DFT results

[r2SCAN0] AgI3 (R-3m): calculated band gap = 1.87 eV
[HSE06] RbScO2 (P63/mmc), +2% uniaxial strain along [1-100], other dimensions held: calculated band gap = 5.05 eV
[PBEsol] orthorhombic CsRbLi4P2 (Pmm2): E_form = -0.53 eV atom⁻¹
[HSE06] tetragonal B4AsBi3 (I-42m): me* = 0.28 m₀
[r2SCAN] hexagonal Au5Ag (P-62m): volume per atom = 17.5 A^3/atom
[r2SCAN] tetragonal Cu3Al (I4/mmm): average DOS within approximately ±0.2 eV of the Fermi level = 0.299 states/eV per atom, ⟨vF⟩ = 10.13 10⁵ m/s, Voigt–Reuss–Hill shear modulus = 47.98 GPa, modulus of elasticity (Hill average) = 130.1 GPa, energy per atom referenced to the Fm-3m structure = -11.37 meV per atom, ν_VRH = 0.356 [experiment: Cu3Al (bcc, Im-3m): Young's modulus 81.4 GPa (polycrystal, 873 K)]
[r2SCAN+rVV10] tetragonal Rh2CuGe (P4/mmm): calculated band gap = 0.00 eV
[HSE06] rhombohedral GaAlPSb (R3m): calculated band gap = 0.98 eV